SiH3N(CH3)2 on Co/Si-terminated CoSi(100) with 3.4 preadsorbed CO per nm², slab area 1.17 × 10⁻¹⁴ cm² per cell
functional: rev-vdW-DF2
remark: an adsorbed state may be short-lived; it may split as it lands
nearest surface Si distance from adsorbate N: 1.99 Å
nearest surface Co distance from adsorbate Si: 2.22 Å
shortest bond from adsorbate Si to surface Si: 2.86 Å
nearest surface Co distance from adsorbate H: 1.50 Å
largest C-N bond length inside the adsorbate: 1.49 Å
d_N–Si of the adsorbed species: 1.88 Å

surface reaction Ti(N(CH3)2)2Cl2* → Ti(N(CH3)2)Cl2* + N(CH3)2* on Ti5Si3(0001) with mixed Si/Ti termination
functional: harmonic transition-state theory on RPBE//rev-vdW-DF2
remark: the program warned about an electronic state; the barrier may be far too high, as the path may not begin at the reactant's lowest pose; it probably has a faster way to split
decadic logarithm of the forward rate coefficient in s⁻¹ at 200 °C: 6.6
decadic logarithm of the forward rate coefficient in s⁻¹ at 300 °C: 7.7
decadic logarithm of the forward rate coefficient in s⁻¹ at 400 °C: 8.5
log10 of the site-normalized backward rate constant in s⁻¹ at unit coverages, 300 °C: 0.0
log10 of the reactive sticking coefficient at 300 °C: -3.6

the gas-phase silylation MoO2I2 + SiHCl3 → MoO2(SiCl3)I + HI
functional: ωB97X-D3(BJ)
remark: a species has a lower, rearranged form
r_Mo–Si (new bond in product 1): 2.53 Å
Mayer bond index for the Mo-Si bond formed in the first product: 0.89
Hirshfeld charge of Mo in the first product: 0.70 e

grain boundary diffusion of Cu along the Σ5 (210)[001] symmetric tilt grain boundary in fcc Ir
functional: DFT-r2SCAN
remark: this method missed its lab check
energy of Cu in the substitutional position above its ground-state configuration there: 0.00 eV
excess energy of the Cu_Ir–V_Ir defect complex over the most favorable Cu state there: 1.21 eV
Cu interstitial(cy) energy relative to the Cu ground-state configuration there: 0.55 eV

gaseous Se(vinyl), name: vinylselenium
functional: binary-encounter-Bethe (BEB) theory on G0W0 levels//ωB97X-D3(BJ)
remark: not checked against measurements
total cross section for ionization by electron impact at 10 eV: 0.325 Å²
total cross section for ionization by electron impact at 12 eV: 1.05 Å²
total cross section for ionization by electron impact at 15 eV: 2.47 Å²
total cross section for ionization by electron impact at 20 eV: 4.66 Å²
total cross section for ionization by electron impact at 30 eV: 7.58 Å²
total cross section for ionization by electron impact at 50 eV: 9.56 Å²

a-GaZnO (Ga:Zn = 1:2), Ga atom (bonded to 4 O; 3.99 Å from the defect) at interstitial H (charge -1; as H on metal; nearest metals Zn at 1.6 Å, Zn at 1.7 Å, Ga at 2.7 Å, Zn at 3.0 Å and Ga at 3.5 Å)
functional: HSE06 on r2SCAN geometries
remark: such values missed their lab check; a learned potential made the glass; usually not the lowest form at this charge; includes a lasting rearrangement of the glass
gallium-71 quadrupolar coupling C_Q: 18.8 MHz

a-InGaZnO4 (low density, 5.24 g/cc), O atom (bonded to 2 Ga and 1 Zn; 2.81 Å from the defect) at an O vacancy with one H 4.2 Å away (charge -1; as H on metal; the missing O was bonded to 2 In and 1 Zn; the metals nearest to the vacant site are In at 1.6 Å, In at 1.8 Å, Zn at 2.2 Å, Zn at 2.6 Å and In at 3.4 Å)
functional: DFT-r2SCAN
remark: such values missed their lab check; a learned potential made the glass; metals trap two of the electrons, and in HSE06 such forms are almost never as stable as charge +1; the sign means little, as η is near 1
¹⁷O quadrupole coupling constant (C_Q): 4.35 MHz
asymmetry parameter η of the electric field gradient tensor: 0.91

vapor-phase conversion of ReF6 and BH3 into ReHF5 and BH2F by exchange of ligands
functional: transition-state theory with Eckart tunneling on r2SCAN-D4//ωB97X-D3(BJ)
remark: not checked against measurements; strong spin-orbit coupling is left out
base-10 logarithm of the limiting high-pressure rate constant k∞ in cm³ molecule⁻¹ s⁻¹ at 100 °C: -15.7
base-10 logarithm of the limiting high-pressure rate constant k∞ in cm³ molecule⁻¹ s⁻¹ at 200 °C: -15.1
base-10 logarithm of the limiting high-pressure rate constant k∞ in cm³ molecule⁻¹ s⁻¹ at 300 °C: -14.6
base-10 logarithm of the limiting high-pressure rate constant k∞ in cm³ molecule⁻¹ s⁻¹ at 400 °C: -14.2

amorphous SiO2 with 4.1 OH per nm², loss peak (mostly the O-H stretch of weakly hydrogen-bonded OH bonded to Si) in the infrared difference spectrum (after less before, reacting groups only, field normal to the surface, 20 cm-1 line width) of the step O-H* + O-HfI3* → (O)2HfI2* + HI (earlier: HfI4 binds at O-H and loses I as HI), 1.5 nm² cell
functional: r2SCAN+rVV10
remark: not checked against measurements; one small patch, and a learned potential made the glass; the product may have lower forms
magnitude of the negative IR difference peak per cell, as the intensity of one line of equal height: 140 km/mol

Zr_Ta substitutional defect in amorphous TaB2, sample mean, one value per site
functional: DFT-r2SCAN
remark: not checked against measurements; a learned potential made the glass
energy of substitution with Zr and Ta chemical potentials taken from the bulk elements: -0.52 eV

a-InZnO (In:Zn = 1:2), In atom (with a share of the trapped electrons; neighbours O at 2.07, 2.08 and 2.32 Å; nearest metal In at 2.79 Å; 3.04 Å from the defect) at interstitial H (charge -1; as a hydroxyl; nearest metals Zn at 2.3 Å, Zn at 2.4 Å, In at 2.8 Å, Zn at 3.0 Å and In at 3.0 Å)
functional: DFT-r2SCAN
remark: such values missed their lab check, which had only other elements; a learned potential made the glass; it may ionize in a larger cell; metals trap two of the electrons, and in HSE06 such forms are almost never as stable as charge +1
¹¹⁵In quadrupolar coupling constant C_Q: 370 MHz
asymmetry parameter η of the electric field gradient tensor: 0.38

gas-phase protolysis Cu(P(CH3)3)(acac) + N2H4 → Cu(P(CH3)3)(NH2NH) + Hacac, Hacac: acetylacetone (enol), acac: acetylacetonate
functional: collision-limit rate theory on PW6B95-D3(BJ)//ωB97X-D3(BJ)
remark: the same calculation in ωB97M-V missed its lab check on rates; no saddle was found, and the real rate may be far lower
log10 rate constant (upper bound, cm3 molecule-1 s-1, 100 °C, high-P limit): -24.7
log10 rate constant (upper bound, cm3 molecule-1 s-1, 200 °C, high-P limit): -21.1
log10 rate constant (upper bound, cm3 molecule-1 s-1, 300 °C, high-P limit): -18.8
log10 rate constant (upper bound, cm3 molecule-1 s-1, 400 °C, high-P limit): -17.2

tetragonal (P42/nmc) HfO2:Tb with Tb at a cation-site fraction of 6.25% and compensating V_O at an O-site fraction of 1.56%, zero pressure, one Hf30Tb2O63 SQS
functional: HSE06 on r2SCAN+rVV10 geometries
remark: the same calculation in r2SCAN+rVV10 missed its lab check
relative energy (polar Pca2_1 phase = 0): 38.0 meV per formula unit

am-Ta2O5 with a surface OH concentration of 4.7 per nm², Cl atom (in CH3AlCl; bonded to Al; accepting an H bond from O) of the adsorbed product of the step O-H* + AlMe2Cl → O-AlMeCl* + CH4, coverage = 0.79/nm2
functional: PBEsol ΔSCF on r2SCAN+rVV10 geometries
remark: not checked against measurements; one small patch, and a learned potential made the glass; the surface is metastable, as it has a lower form; the product may have lower forms
Cl 2p3/2 chemical shift referenced to Cl bonded to Al in gas-phase DMAC (dimethylaluminum chloride): -2.28 eV

Zr_Si near the o-Hf0.5Zr0.5O2(100)/a-SiO2 interface, d = 5.9 Å from interface 1 into a-SiO2, local coordination 4 × O
functional: HISS
remark: one site in one model; shallow levels aren't counted
stable charge across the gap of orthorhombic Hf0.5Zr0.5O2: 0.00 e

a-InGaZnO (In:Ga:Zn = 2:3:1), Ga atom (neighbours O at 1.82, 1.83 and 1.83 Å; H at 1.64 Å; nearest metal Ga at 3.14 Å; 1.64 Å from the defect) at an O vacancy holding two H (charge +2; as one H on metal and a hydroxyl; the missing O was bonded to 1 In and 2 Ga; nearest metals Ga at 1.9 Å, In at 2.1 Å, Ga at 2.5 Å, In at 3.1 Å and Ga at 3.5 Å)
functional: LAK on r2SCAN geometries
remark: such values missed their lab check; a learned potential made the glass; the sign means little, as η is near 1
gallium-71 quadrupolar coupling C_Q: 7.0 MHz
asymmetry parameter η of the electric field gradient tensor: 0.97

the reaction SiH3CH3* → SiH2CH3* + H* on Si-terminated MnP-type RhSi(011) (axes b < a < c) precovered with 12.6 Si per nm², 1.58 nm² cell
functional: optB88-vdW//rev-vdW-DF2
remark: the same calculation in rev-vdW-DF2 missed its lab check on clean surfaces' barriers; the search may have missed a lower arrangement of the layer
activation barrier relative to the adsorbed reactant: 0.66 eV
reverse activation barrier from the separately adsorbed products: 1.38 eV
ETS − E(gas-phase reactant): 0.24 eV

wurtzite gallium(III) nitride [P63mc], complex formed by a Fe-for-Ga substitution and a Ca-for-Ga substitution, charge 0, spin 2, about Cs symmetry, nucleus: N with 1 Fe at 1.82 Å, 2 Ga at 1.96 Å and 1 Ca at 2.28 Å, 1.82 Å from the atom with the most spin
functional: DFT-HSE06
principal component of A(¹⁴N) with the smallest absolute value: 5.23 MHz
intermediate-magnitude principal value of the ¹⁴N hyperfine tensor: -6.04 MHz
largest-magnitude principal value of the ¹⁴N hyperfine tensor: 8.46 MHz
core-polarization contribution to the ¹⁴N isotropic hyperfine coupling constant: 1.68 MHz

wurtzite AlN [P63mc], vacancy of Al next to a vacancy of N, net spin 1 μB at charge +1 and 0 μB at charge 0, in a metastable form at charge 0
functional: DFT-r2SCAN
remark: this method missed its lab check
trap level Et − Ev (+/0): 1.24 eV
trap depth Ec − Et (+/0): 3.67 eV

CH2CH(a) → CH2(a) + CH(a), CoSi2(110), Co/Si termination
functional: RPBE//rev-vdW-DF2
remark: not checked against measurements
energy of reaction with all species adsorbed separately: -0.04 eV

amorphous Ga-Zn oxide (Ga:Zn = 1:1), Zn atom (bonded to 4 O; 2.82 Å from the defect) at an O vacancy holding two H (charge 0; as two H on metals; the missing O was bonded to 1 Ga and 2 Zn; nearest metals Ga at 1.8 Å, Zn at 2.0 Å, Zn at 2.1 Å, Zn at 2.8 Å and Zn at 3.7 Å)
functional: DFT-r2SCAN
remark: not checked against measurements; a learned potential made the glass; with the core hole its sign may differ
Zn 1s binding energy shift without final-state effects, relative to the Zn average in the defect-free film: 0.38 eV
initial-state ΔBE(Zn 1s) vs. the same atom without the defect: 0.28 eV

copper [Fm-3m], free-standing 1.14 nm thick (110) film, slab of 9 atomic layers, ordered H adlayer (5.5 atoms/nm²) on the top surface
functional: DFT-r2SCAN
relaxed d_1,2 (top layer = 1): 1.226 Å
relaxed d_2,3 (top layer = 1): 1.278 Å
relaxed d_3,4 (top layer = 1): 1.273 Å

a-InGaO (In:Ga = 1:2), Ga atom (neighbours O at 1.86, 1.88 and 1.94 Å; H at 1.54 Å; nearest metal Ga at 3.12 Å; 1.54 Å from the defect) at interstitial H (charge -1; as H on metal; nearest metals Ga at 1.5 Å, Ga at 2.5 Å, Ga at 3.0 Å, Ga at 3.1 Å and Ga at 3.3 Å)
functional: LAK ΔSCF on r2SCAN geometries
remark: not checked against measurements; a learned potential made the glass; usually not the lowest form at this charge; without the cell's charged background, about 0.2 eV higher per unit of positive charge
Ga 2p chemical shift in binding energy, referenced to the average of all Ga sites in the defect-free film: -0.34 eV

OH-covered a-HfO2 with 6.7 OH nm⁻², reaction O-H* + ZrCp(NMe2)3 → O-Zr(C5H5)(NMe2)2* + HNMe2 (first ligand exchange), slab model with a 1.19 nm² lateral cell
functional: ωB97M-V//r2SCAN+rVV10
remark: r2SCAN+rVV10 missed its lab check on barriers; a barrierless path may exist; one patch of a glass that a learned potential made; other bonds change too; the path ends above the lowest product, and the step's own rise may be far lower
overall kinetic barrier for reaction and desorption (largest cumulative climb between any state and a later one): 0.69 eV

free-standing (111) slab of polar orthorhombic (Pca21) Hf0.5Zr0.5O2 with 6 cation layers, polar axis c, Hf and Zr in alternate planes, with 1 × (OH⁻ added on the positive face and H⁺ added on the negative face), doped with 1 Ti for Hf per 45 Å² cell, dopants in the outermost cation layer at the polarization's positive face
functional: r2SCAN+rVV10
remark: not checked against measurements
solution energy relative to rutile TiO2 and monoclinic HfO2: 0.005 eV per Ti

CuInP2S6-type monolayer of CuAlP2S6, nonpolar reference, at the polar phase's lattice
functional: DFT-PBEsol
remark: not checked against measurements
energy difference ΔE vs. the polar structure: 139.04 meV per 10-atom cell

otherwise H-passivated 4H-SiC(0001) surface with bilayer-high steps, reaction H(g) + SiH2Cl* → SiH2* + HCl(g) (abstraction by a radical) at a surface C atom at a step's edge, next to an H-covered C atom, in-plane cell area 2.62 nm²
functional: r2SCAN+rVV10
remark: this method missed its lab check on barriers
Ea from the adsorbed state: 0.56 eV
ΔETS with reactants at infinite separation as reference: 0.36 eV
Ea,rev (from adsorbed products): 0.47 eV
overall kinetic barrier for reaction and desorption (largest cumulative climb between any state and a later one): 0.56 eV

O penetration TS at NiSi(010) (Ni/Si-terminated), axes b < a < c, the most weakly bound atom of an adsorbed layer of 5.2 O atoms/nm² (3 per cell), with the others left on the surface, between its most stable site up to 2.15 Å deep and that 2.15 to 4.3 Å deep
functional: rev-vdW-DF2
remark: a whole plane shifted sideways, so it may depend on the slab's size; the saddle leads to a state with a displaced host atom
signed vertical distance of O above the clean slab's top atoms: -1.06 Å
shortest O–Si distance: 1.72 Å
shortest O–Ni distance: 1.93 Å
r(O···O) to the closest other O in the layer: 2.59 Å
net charge on oxygen (Bader partitioning): -1.50 e

a-GaZnO (Ga:Zn = 2:1), Zn atom (bonded to 4 O; 3.49 Å from the defect) at interstitial H (charge -1; as H on metal; nearest metals Zn at 1.7 Å, Zn at 1.7 Å, Ga at 2.5 Å, Ga at 3.1 Å and Ga at 3.3 Å)
functional: DFT-r2SCAN
remark: not checked against measurements; a learned potential made the glass; usually not the lowest form at this charge; includes a lasting rearrangement of the glass; without the cell's charged background, about 0.2 eV higher per unit of positive charge; with the core hole its sign may differ
Zn 1s binding energy shift without final-state effects, relative to the Zn average in the defect-free film: -0.50 eV
initial-state ΔBE(Zn 1s) vs. the same atom without the defect: -0.06 eV

decomposition of adsorbed SiH(CH3)3 to adsorbed SiH(CH3)2 and adsorbed CH3 on Mo(110) with 10.7 preadsorbed F atoms per nm², slab area 1.12 × 10⁻¹⁴ cm² per cell
functional: harmonic transition-state theory on optB88-vdW//rev-vdW-DF2
remark: the same calculation in rev-vdW-DF2 missed its lab check on clean surfaces' barriers; the layer has a lower arrangement that the search missed; the layer rearranges into a higher form than its reference, and a lower one may exist; only an estimate, as no saddle converged; may be too fast, as any rise to the separated fragments isn't counted
decadic logarithm of the reactive sticking coefficient at 300 °C in the absence of blocking by the layer: -7.6

oxidation of the Al–Sb bond in the AlSb cluster model Al(OH)2(H2O)-SbH2 by H2O2 in aqueous solution, 3 extra explicit H2O, [etchant] = 1 M, multistep oxidation pathway
functional: PBE0-D3(BJ)/SMD//B3LYP-D4
remark: this method missed its lab check; includes the metal's uptake of water; the metal may hold too few waters
ΔG‡(TS2, H transfer) measured from the separated reactants at 25 °C: 15.0 kJ/mol
G_rel(TS3) referenced to separated reactants, Sb-O bond making, Al-Sb and O-O bond breaking plus H transfer, 25 °C: 21.9 kJ/mol

reaction Ti(C6H6)2* → Ti(cyclo[CCHCHCHCHCH])(C6H6)* + H* on Si/Ti-terminated C54-TiSi2(131) (axes a < b < c)
functional: harmonic transition-state theory on optB88-vdW//rev-vdW-DF2
remark: the same calculation in rev-vdW-DF2 missed its lab check on barriers; the barrier may be too low, as DFT didn't follow the whole path
decadic logarithm of the forward rate coefficient in s⁻¹ at 200 °C: 6.6
decadic logarithm of the forward rate coefficient in s⁻¹ at 300 °C: 7.4
decadic logarithm of the forward rate coefficient in s⁻¹ at 400 °C: 8.0
log10 of the site-normalized backward rate constant in s⁻¹ at unit coverages, 300 °C: -6.8
log10 of the reactive sticking coefficient at 300 °C: 0.0